PBEsol on r²SCAN+rVV10 geometries run on isolated ZnO(10-10) slab of 6 cation planes built from the P6_3mc wurtzite phase, 2×1 lateral cell (34 Å²), no adsorbates, 1 substitutional Be at Zn sites, dopants in cation layer 1 from the surface (remark: not checked against measurements) finished: solution energy (taking up wurtzite BeO and giving off wurtzite ZnO) = 0.221 eV per Be, dopant-induced shift in the vacuum-level step ΔE_vac (dopant side minus far side) = -0.10 eV